pristine 4H-SiC(112̄0) slab after HBr adsorption at 7.5 per nm², 1.07 nm² cell / r²SCAN+rVV10 (remark: from a provisional projection) / Br-Si ICOHP (avg.), added Br attached to 1 Si -6.49 eV / ICOBI-derived mean bond order of Br–Si bonds formed by added Br having 1 Si in the first coordination shell 0.88